First-principles data

r2SCAN-D4//ωB97X-D3(BJ) gives the dissociation of SiClBr₂I into SiClBr₂ and I in the gas phase (remark: not checked against measurements) a bond dissociation energy at 0 K of 2.87 eV.